Calculated properties

## Y3AgAu (Cmcm)
DFT-r2SCAN results
electron occupation of the 4d subshell per yttrium atom: 2.1
occupied Y 4d band center relative to the Fermi level: -1.70 eV
electron occupation of the 4d subshell per silver atom: 9.7
occupied Ag 4d band center relative to the Fermi level: -5.29 eV
electron occupation of the 5d subshell per gold atom: 9.6
occupied Au 5d band center relative to the Fermi level: -4.98 eV

## AlInBa3Si2 (Imm2)
DFT-r2SCAN results
Re(ε) at 633 nm: 8.2
optical dielectric constant (imaginary part, 633 nm): 13